{"formula": "non-crystalline InGaZnO4", "case": "O atom (bonded to 1 Ga and 2 Zn; 2.68 Å from the defect) at an O vacancy holding two H (charge 0; as two H on metals; the missing O was bonded to 1 Ga and 2 Zn; nearest metals Zn at 1.5 Å, Zn at 2.7 Å, Zn at 2.8 Å, Zn at 3.5 Å and Ga at 3.5 Å)", "xc": "r2SCAN", "remark": "not checked against measurements; a learned potential made the glass; the structure isn't a minimum in HSE06; includes a lasting rearrangement of the glass; with the core hole its sign may differ", "initial-state O 1s binding-energy shift (relative to its element's mean in the defect-free film) [eV]": -0.55, "initial-state O 1s binding-energy shift (relative to the same atom without the defect) [eV]": -0.17}
{"formula": "gaseous Ir(NO)", "case": "name: nitrosyliridium", "xc": "B2GP-PLYP-D3(BJ)//ωB97X-D3(BJ)", "remark": "not checked against measurements; the double hybrid and the other functionals disagree; includes a large, rough spin-orbit shift; spin-contaminated", "vertical ionization energy [eV]": 8.99, "adiabatic ionization energy [eV]": 8.89}
{"formula": "non-crystalline HfO2 with 6.7 surface OH groups per square nanometer", "case": "reaction [C6H13S]* + HfCl4 → Cl* + [C6H13S]HfCl3 at a full inhibitor layer of hexanethiol (bound by HexSH + OH* → C6H13S* + H2O; 4.2 per nm²), 1.19 nm² surface unit cell, gas-phase pressure of 10 Pa", "xc": "transition-state theory on rev-vdW-DF2//r2SCAN+rVV10", "remark": "not checked against measurements; from a constrained structure, not a true saddle; one patch of a glass that a learned potential made; the top may be a constrained point on the way into the layer; with estimated vibrations", "Arrhenius activation energy of the reaction from the adsorbed state (250 °C) [eV]": 0.75, "log10 of the rate constant of the reaction from the adsorbed state in s⁻¹ (250 °C)": 5.9, "log10 of the reaction probability per collision (250 °C)": -8.7}
{"formula": "α-cristobalite SiO2(101) with 4.9 single silanols per nm²", "case": "recoil ejection of OH from the surface, kick along the outward normal to the group OH as a whole, which has 1 O-Si bond to the surface and whose O lies 0.18 Å below the highest atom, 1.63 nm² cell at 0 K", "xc": "r2SCAN molecular dynamics", "remark": "not checked against measurements; the threshold for a recoil of one of its atoms alone could be quite different", "threshold recoil energy [eV]": 7.14, "ratio of the threshold recoil energy to the frozen-atom removal energy": 1.16}
{"formula": "fluorinated monoclinic ZrO2(-111), with 18.0 F per nm²", "case": "ligand transfer F* + AlCl3 → Cl* + AlFCl2, which hands Cl to a top Zr atom (originally bonded to 5 F and 3 O), 1.33 nm² cell", "xc": "r2SCAN+rVV10", "remark": "the starting site has a lower form; the surface is metastable, as it has a lower form", "Bader charge of the reacting Zr atom at the transition state [e]": 2.69, "Bader charge of the reacting F atom at the transition state [e]": -0.86, "Bader charge of the reacting Al atom at the transition state [e]": 2.53, "Bader charge of the reacting Cl atom at the transition state [e]": -0.60}
{"formula": "bare Ru(0001)", "case": "reaction [C6H17N2Si]* + HfCp(OMe)3 → OMe* + [C6H17N2Si]Hf(C5H5)(OMe)2* (HfCp(OMe)3 = (cyclopentadienyl)trimethoxohafnium) at a full inhibitor layer of bis(dimethylamino)dimethylsilane (bound by SiMe2(NMe2)2 → SiC6H17N2* + ½ H2; 1.9 per nm²), 1.57 nm² cell", "xc": "rev-vdW-DF2//r2SCAN+rVV10", "remark": "not checked against measurements; from a constrained structure, not a true saddle", "transition-state energy (relative to the separated reactants) [eV]": 2.20, "activation barrier (from the adsorbed state) [eV]": 2.81}
{"formula": "monoclinic P21/c Hf0.5Zr0.5O2 with 3.12% cation-site Be doping and 1.56% of O sites vacant for charge compensation", "case": "cell and ions relaxed to zero stress, single Zr16Hf15BeO63 SQS cell", "xc": "LDA", "remark": "not checked against measurements", "computed band gap (counting any defect levels) [eV]": 3.63}
{"formula": "rhombohedral BaTiO3", "sg": "R3m", "case": "C on O's site", "xc": "r2SCAN with HSE06 band edges", "remark": "a further charge may be stable", "highest stable charge [e]": 6, "lowest stable charge [e]": -2}
{"formula": "MgO (halite structure)", "case": "(111) epilayer with -1% biaxial strain, sp. gr. R-3m", "xc": "LDA", "remark": "not checked against measurements", "strain energy relative to the stress-free cell [meV per formula unit]": 4.9, "mean in-plane stress (positive if tensile) [GPa]": -4.4}
{"formula": "amorphous SiO2 containing one OH for every six silicon atoms (simulated as Si36O75H6)", "case": "reaction Si-O + H2O → Si-OH + H-O of one molecule with one Si-O bond, for one representative 1.62 Å Si–O bond, attacked Si coordinated by 4 O, leaving O by 2 Si, Si–O–Si angle 142°", "xc": "r2SCAN on r2SCAN+rVV10 geometries", "remark": "the same calculation in r2SCAN+rVV10 missed its lab check on reaction energies; the glass is a bond-switching model", "reaction energy (from the free gas and the empty glass, negative if favourable) [eV]": 0.24}
{"formula": "In-Ga-Zn oxide (amorphous, 1:2:1 metal atomic ratio)", "case": "Ga atom (bonded to 5 O; to 4 O without the defect; 3.62 Å from the defect) at an O vacancy (charge +2; the missing O was bonded to 3 Ga; nearest metals Ga at 2.5 Å, Ga at 2.6 Å, Ga at 2.8 Å, Zn at 3.5 Å and Ga at 3.6 Å)", "xc": "r2SCAN", "remark": "such values missed their lab check; a learned potential made the glass; includes a lasting rearrangement of the glass", "quadrupole coupling C_Q of ⁷¹Ga [MHz]": -14.9, "field-gradient asymmetry η": 0.41}
{"formula": "CHCHCHCHCHCHO* + O* → CHCHCHCHCHCO* + OH* on Rh(111)", "xc": "harmonic transition-state theory on rev-vdW-DF2", "remark": "this method missed its lab check on barriers", "log10 of the forward rate constant in s⁻¹ (200 °C, per site at unit coverages)": -0.8, "log10 of the forward rate constant in s⁻¹ (300 °C, per site at unit coverages)": 1.7, "log10 of the forward rate constant in s⁻¹ (400 °C, per site at unit coverages)": 3.4, "log10 of the backward rate constant in s⁻¹ (300 °C, per site at unit coverages)": 0.5}